Simulation summary

When neutral V$_{Al}$ in RuCoNi$_{2}$Al$_{4}$ in P4/mmm (32-atom simulation cell, with respect to the elemental phases) is calculated with r2SCAN+rVV10 (remark: doubtful: it includes the strain energy of another functional's geometry), the defect formation energy is 3.48 eV.
When neutral V$_{As}$ (site 2 of 7) in InGa$_{4}$Al$_{2}$As$_{7}$ in R3m (42-atom simulation cell, with respect to the elemental phases) is calculated with PBEsol, the defect formation energy is 3.76 eV.
When neutral V$_{Zr}$ (site 3 of 3) in Zr$_{5}$C$_{3}$Sn$_{2}$ in P$\bar{1}$ (30-atom simulation cell, with respect to the elemental phases) is calculated with HSE06 (remark: doubtful: it includes the strain energy of another functional's geometry), the defect formation energy is 5.32 eV.
When neutral Br$_{I}$ in KIBr$_{6}$ in C2/m (40-atom simulation cell, with respect to the elemental phases) is calculated with r2SCAN, the defect formation energy is 0.38 eV.
When a neutral Pd vacancy in FePd2Ni5 in I4/mmm (32-atom cell, from the pure elements) is calculated with r2SCAN, the defect formation energy is 1.27 eV.
We ran r2SCAN on neutral V$_{Mo}$ (site 2 of 2) in Mo$_{2}$Rh$_{5}$Co in Amm2 (32-atom simulation cell, with respect to the elemental phases) and found that its defect formation energy is 2.60 eV.
When neutral Li$_{i}$ in Ag$_{3}$As$_{2}$O$_{8}$ in P$\bar{1}$ (26-atom simulation cell, with respect to the elemental phases) is calculated with optPBE-vdW (remark: doubtful: it includes the strain energy of another functional's geometry), the defect formation energy is -3.66 eV.
We ran PET-MAD-S 1.6 (machine-learned potential) on neutral Ga$_{Hf}$ in Hf$_{3}$Rh$_{2}$NiGa$_{3}$ in P31m (27-atom simulation cell, with respect to the elemental phases) and found that its defect formation energy is 1.46 eV.
We ran r2SCAN on neutral V$_{Ta}$ (next to 8 Mo) in Ta$_{4}$Mo$_{3}$Ir in Pmmm (32-atom simulation cell, with respect to the elemental phases) and found that its defect formation energy is 5.29 eV.
We ran r2SCAN+SOC on neutral Ar$_{i}$ in Sr$_{2}$Ag$_{3}$GaAl$_{4}$ in P$\bar{4}$m2 (30-atom simulation cell, with respect to the elemental phases) (remark: doubtful: it includes the strain energy of another functional's geometry) and found that its defect formation energy is 4.06 eV.
When a neutral Au-on-Fe antisite in Sc2FeAu in P4/mmm (32-atom cell, from the pure elements) is calculated with r2SCAN+rVV10, the defect formation energy is -1.37 eV.
When a neutral K vacancy (3-fold site) in KBiO3 in Pn-3 (60-atom cell, from the pure elements) is calculated with LDA (remark: doubtful: it includes the strain energy of another functional's geometry), the defect formation energy is 4.76 eV.